At the r2SCAN+D3(BJ) level, Ce<sub>2</sub>GeCl<sub>2</sub> (P-3m1, trigonal) shows a V/N of 28 Å3/atom.